Formula  Case  Method  Remark  Result
C–C bond cleavage in star-shaped C4* to give CCC* + C* on the Rh(111) surface  star-C4: three bare carbon atoms around a fourth  r2SCAN+rVV10//rev-vdW-DF2  the same calculation in rev-vdW-DF2 missed its lab check; the slab's lower magnetic state isn't used  activation barrier from the adsorbed reactant 0.63 eV
the reaction NH3* → NH2* + H* on Ru(0001) precovered with 7.9 O per nm²  1.02 nm² cell  r2SCAN+rVV10//rev-vdW-DF2  the same calculation in rev-vdW-DF2 missed its lab check on clean surfaces' barriers  activation barrier from the adsorbed reactant 1.90 eV; reverse activation barrier from the separately adsorbed products 1.10 eV; energy of the transition state relative to the gas-phase reactant 0.30 eV; energy of the transition state less that on the clean surface, both relative to the gas 0.36 eV
Co–CO bond cleavage in adsorbed Co(CO), giving Co* + CO*, on Co/Si-terminated CoSi2(110)  -  rev-vdW-DF2  this method missed its lab check  activation barrier from the adsorbed reactant 0.56 eV
reaction CCHCHCHC* → CHCHCHC* + C* on Ni/Si-terminated NiSi(010) (axes b < a < c)  -  r2SCAN+rVV10//rev-vdW-DF2  the same calculation in rev-vdW-DF2 missed its lab check; the surface itself rearranges  activation barrier from the adsorbed reactant 1.54 eV
bond scission of adsorbed MoH2 that gives MoH* and H* on molybdenum (321)  -  rev-vdW-DF2  this method missed its lab check  activation barrier from the adsorbed reactant 0.19 eV
the reaction cyclo[C(CH2CH3)(O)CHCHCHCH]* → cyclo[C(CH2CH3)(O)CHCCHCH]* + H* on Ir(211)  -  RPBE//rev-vdW-DF2  -  activation barrier from the adsorbed reactant 1.07 eV
CH3NCHC(CH2)O* → CH3NCC(CH2)O* + H* step on the Ni-terminated δ-Ni2Si(100) slab (axes b < a < c)  -  optB88-vdW//rev-vdW-DF2  the same calculation in rev-vdW-DF2 missed its lab check  activation barrier from the adsorbed reactant 0.99 eV
bond scission of adsorbed CH3N(CH2)CHC(CH2)O that gives CH2N(CH2)CHC(CH2)O* and H* on copper (111)  -  RPBE//rev-vdW-DF2  -  activation barrier from the adsorbed reactant 1.20 eV
reaction Ru(chd)(CO)3* → Ru(chd)(CO)2* + CO* on Al-terminated RuAl(100)  chd: 1,3-cyclohexadiene  rev-vdW-DF2  this method missed its lab check; an adsorbed state has a lower form, perhaps behind a barrier; DFT didn't follow the whole path  activation barrier from the adsorbed reactant 0.32 eV
cleavage of Al(CH3)3* into Al(CH3)2* and CH3* on the aluminum-terminated (001) face of theta-CuAl2 already bearing 4.1 adsorbed CH3 per square nanometer  periodic surface cell of 1.46 square nanometres  RPBE//rev-vdW-DF2  the surface itself rearranges; the saddle has no imaginary mode on a rigid slab  activation barrier from the adsorbed reactant 0.46 eV
the reaction cyclo[CH(SiH2)CHCHCHCH]* → cyclo[CH(SiH)CHCHCHCH]* + H* on Si-terminated TiSi(210) (axes b < c < a)  -  rev-vdW-DF2  this method missed its lab check  activation barrier from the adsorbed reactant 0.32 eV
splitting of adsorbed CH3NH2 into adsorbed CH3NH and one hydrogen adatom on the nitrogen-terminated (10-11) plane of epsilon-phase TaN  -  RPBE//rev-vdW-DF2  -  activation barrier from the adsorbed reactant 0.89 eV; energy of the transition state relative to the gas-phase reactant -0.37 eV